Computed values

At the DFT-PBE level, BaNi3As3 (Pm-3n) shows a mean atomic volume of 20.1 A^3/atom.
According to DFT-r2SCAN, ReSiB (Pnma) has a formation energy of -0.35 eV per atom.
According to r²SCAN+rVV10, RbAgCl4 (I4/mcm) has a mean atomic volume of 30.1 A^3/atom.
According to DFT-HSE06, LiLu2NbO6 (R3) has a calculated band-gap energy of 5.66 eV.
At the a fit to the RPA's screening (on r²SCAN's bands) level, Cs3SbBr6 (R-3) shows an inverse screening length of 1.11 Å⁻¹.
At the DFT-r2SCAN level, Ag6V2F9 (C2/c) shows a D_calc of 6.39 g/cm^3, an energy relative to competing phases of 25 meV/atom, a cohesion energy of 4.00 eV per atom and a density of states at the Fermi level of 0.24 per eV per atom.
At the r²SCAN+rVV10 level, NdTcB2O8 (P-1) (without spin polarization) shows a mean atomic volume of 13.8 A^3/atom.
At the r²SCAN+U level, LiNiO2 (I4_1/amd) shows a max. atomic moment of 1.19 μ_B, a saturation magnetic polarisation J_s of 0.35 T, a magnitude of the spin polarization at the Fermi level of 100 % and an energy of the lowest non-ferromagnetic order relative to the ferromagnetic state of 14 meV per magnetic atom.
At the DFT-HSE06 level, Pb2OF2 (P4_2/nmc) shows a calculated E_g^dir of 4.08 eV.
At the DFT-PBE level, Ta3SiB5 (Cmcm) shows a D_calc of 11.46 g/cm^3, a cohesion energy of 7.30 eV per atom and a density of states at the Fermi level of 0.27 per eV per atom.
According to r²SCAN+rVV10, SbAsS3 (Pnn2) has an O2 uptake by weight in the first reaction step of 13.7 %.
At the PBEsol against the same mixture level, Cs4MnS4 (P-1) (compare: mixture) shows an energy above the competing phase assemblage at the GGA-PBEsol level of 59 meV/atom.
According to DFT-r2SCAN, W2CoB (Cmcm) has a mean atomic volume of 11.9 A^3/atom.
According to DFT-HSE06, CsAg2PO4 (I-42m) has a formation energy of -1.51 eV per atom.
At the r²SCAN+rVV10 level, Tl3NbTe4 (P6_3) shows a magnetization M of 0.00 μB/atom.
According to DFT-r2SCAN, CaMg2FeNi8 (R-3m) has a mean atomic volume of 13.3 A^3/atom.
At the r²SCAN+U level, CaNiTc2O6 (R3) shows a max. atomic moment of 1.68 μ_B, a saturation magnetic polarisation J_s of 0.21 T and an energy of the lowest non-ferromagnetic order relative to the ferromagnetic state of -157 meV per magnetic atom.
At the DFT-r2SCAN level, Cu2HgS2 (Amm2) shows a mean atomic volume of 19.1 A^3/atom.
At the DFT-r2SCAN level, Ce4B7C9 (Pmm2) shows a magnetization M of 0.00 μB/atom.
According to DFT-r2SCAN, Mn2BeP2 (Ibam) has a magnetization M of 0.00 μB/atom.
At the r²SCAN+rVV10 level, Lu2ZnP2S (R3m) shows a magnetization M of 0.00 μB/atom.
According to DFT-r2SCAN, EuNiAl4 (Pmma) has a bulk modulus B_0 of 77 GPa.
At the DFT-r2SCAN level, BaCa(SO4)2 (P-3m1) shows a formation energy of -2.38 eV per atom.
According to HSEsol, AgInTe2 (I-42d) has a formation energy of -0.38 eV per atom. In experiments on AgInTe2 (I-42d), the formation enthalpy is -123 kJ/mol.
According to DFT-r2SCAN, SrZn(CO3)2 (I-42d) has a D_calc of 3.67 g/cm^3, an energy relative to competing phases of 39 meV/atom and a cohesion energy of 5.53 eV per atom.
According to DFT-r2SCAN, Ba2LaTaAs5 (P2_1/m) has a formation energy of -1.15 eV per atom.
According to r²SCAN+U, Li3CrCl6 (C2/m) has a D_calc of 2.37 g/cm^3 and an energy relative to competing phases of 37 meV/atom.
At the DFT-r2SCAN level, RbSrSb (P4/nmm) shows a calculated band-gap energy of 1.66 eV.
At the DFT-r2SCAN level, GdOF (Pnma) shows a magnetization M of 0.00 μB/atom.
At the r²SCAN+rVV10 level, Cu2ZnTcO6 (P-1) shows a magnetization M of 0.10 μB/atom.
According to DFT-r2SCAN, MnCN2 (P6_3/mmc) has a max. atomic moment of 4.17 μ_B, a saturation magnetic polarisation J_s of 0.00 T and an energy of the lowest non-ferromagnetic order relative to the ferromagnetic state of -110 meV per magnetic atom.
According to DFT-r2SCAN, ScRhP (P-62m) has a dissimilarity of the filled rhodium d states to those of copper of 0.67 eV.